{"formula": "YInN2", "sg": "I41/amd", "case": "(001) surface, 9.3 Å film", "xc": "PET-MAD-S 1.6 (machine-learned potential)", "E_surf [J/m²]": 1.2}